Calculated properties

When the ZrTe2(1 1 0) surface in C2/m, No. 12 (10.7 Å film) is calculated with DFT (PBEsol) (remark: doubtful), the mean density of states in a window of roughly ±0.2 eV centred on EF is 0.398 states/eV per atom.

When SnZnY in P63/mmc, No. 194 is calculated with r2SCAN+D3(BJ)-ATM+SOC, the mean density of states in a window of roughly ±0.4 eV centred on EF is 0.174 states/eV per atom.

We ran DFT (PBEsol) on MgAl2GeO6 in C2/c and found that its compression modulus is 101 GPa.

We ran DFT (PBEsol) on vanadium incorporated on the Ti sublattice (next to 4 Al and 8 Ti) in AlZn2Ti5 in I4/mmm, No. 139 (1 in 20) (remark: doubtful: it relaxed to a cell whose proportions differ from the given one's by over 8%) and found that its mean density of states in a window of roughly ±0.4 eV centred on EF is 1.015 states/eV per atom.

We ran HSE06 hybrid DFT on a neutral Cu-on-Ti antisite defect in Al4CuCoTi2 in R-3m, No. 166 (32-atom cell) and found that its mean density of states in a window of roughly ±0.4 eV centred on EF is 0.371 states/eV per atom.

When ZnBeTeS in Cm, No. 8 is calculated with PET-MAD-S 1.6 (machine-learned potential), the Voigt–Reuss–Hill shear modulus is 37.72 GPa, the modulus of elasticity (Hill average) is 94.46 GPa, the maximum zone-centre vibrational frequency of the computational cell is 518.9 cm-1, the E_mix (ref. BeZnTe2 and BeZnS2, both R3m) is 69.60 meV atom⁻¹, the VRH Poisson's ratio is 0.252 and the polycrystalline longitudinal sound velocity is 4.955 km/s.

When a (311) thin film of Sn2Ir (about 8 Å thick) is calculated with HSE06 hybrid DFT, the mean density of states in a window of roughly ±0.2 eV centred on EF is 0.589 states/eV per atom.

When a neutral Zn vacancy in ZnCd2MgO4 in P1, No. 1 (32-atom cell, from the pure elements) is calculated with DFT-LDA (remark: doubtful: it includes the strain energy of another functional's geometry), the ΔEf is 6.58 eV.

We ran r2SCAN meta-GGA on the Pt4Mo5(1 1 0) surface in I4/mmm, No. 139 (11.8 Å film) and found that its work function is 4.50 eV.

We ran DFT (PBEsol) on a neutral Y-on-Zn antisite defect in Zn2RuY in I4/mmm, No. 139 (32-atom cell) and found that its mean density of states in a window of roughly ±0.4 eV centred on EF is 0.404 states/eV per atom.

We ran PBEsol+DMFT on CoFe2 in I4/mmm, No. 139 and found that its largest long-lived d-shell local moment in the paramagnetic state is 2.138 Bohr magnetons and its largest instantaneous d-shell moment m_inst is 2.534 Bohr magnetons.

When neutral interstitial N in Al3Y9N2 in P-3m1, No. 164 (28-atom cell, from the pure elements) is calculated with TM (remark: doubtful: it includes the strain energy of another functional's geometry), the ΔEf is -4.62 eV.

We ran r2SCAN meta-GGA on In incorporated on the vanadium sublattice in VNbO5 in Pnma, No. 62 (1 in 4) and found that its unit cell dimension a is 12.18 angstrom, its lattice constant b is 5.594 angstrom, its unit-cell parameter c is 7.105 angstrom, its average distance from the dopant site to its 4 nearest neighbors is 1.998 angstrom and its change in average atomic volume is 4.843 %.

When Pb incorporated on the Ag sublattice (8-fold site) in Ag4Rb2S3 in C2/m, No. 12 (6.25% Pb) is calculated with HSE06 hybrid DFT, the calculated largest eigenvalue gap in the neighborhood of the Fermi level is 1.069 eV and the calculated energy gap between occupied and unoccupied states is 0.000 eV.

When Pb incorporated on the Ge sublattice in Fe6BGe2 in P-62m, No. 189 (1 in 6) is calculated with N12 (remark: doubtful: it includes the strain energy of another functional's geometry), the substitution energy is 3.00 eV.

When Cl incorporated on the N sublattice (site 1 of 2) in Hf4CN2 in I-4m2, No. 119 (1 in 10) is calculated with DFT (PBEsol) (remark: doubtful: two programs disagree under PBEsol), the substitution energy is 3.48 eV.

When the HgCdMg2Te4(11-20) surface in P3m1, No. 156 (9.2 Å film) is calculated with vdW-DF2 (remark: doubtful: it includes the strain energy of another functional's geometry), the surface energy is 0.29 J/m^2.

We ran r2SCAN meta-GGA on a neutral Ca vacancy in ZnPt3Ca2 in R-3m, No. 166 (24-atom cell) and found that its mean outward NN displacement Δr around the defect is -0.044 angstrom and its maximum atomic displacement in the host lattice is 0.616 angstrom.

We ran PBEsol+DMFT on PdRhFe2 in P4/mmm, No. 123 and found that its largest long-lived d-shell local moment in the paramagnetic state is 2.521 Bohr magnetons and its largest instantaneous d-shell moment m_inst is 2.779 Bohr magnetons.

When a neutral La vacancy (site 2 of 3) in LuY2La3O9 in P3m1, No. 156 (30-atom cell) is calculated with DFT (PBEsol) (remark: doubtful: the moment doesn't fit the electron count, so bands are partly filled on this k-mesh), the M_tot per cell is 2.886 Bohr magnetons and the maximum local spin moment is 0.317 Bohr magnetons.

We ran r2SCAN-L on a neutral Mo vacancy (next to 5 Al and 9 Mo) in Al3Mo4 in I4/mmm, No. 139 (35-atom cell, Al-rich) (remark: doubtful: it includes the strain energy of another functional's geometry) and found that its ΔEf is 1.61 eV.

We ran DFT (PBEsol) on SbGaS2Te in Cc, No. 9 (remark: doubtful) and found that its effective mass of electrons is 0.62 mₑ.

We ran HSE06 hybrid DFT on MoV6 in R-3, No. 148 and found that its calculated bandgap is 0.00 eV.

We ran SOGGA on the AlCo2Zr2(1 0 0) surface in P4/mbm, No. 127 (6.9 Å film) (remark: doubtful: it includes the strain energy of another functional's geometry) and found that its surface energy is 2.35 J/m^2.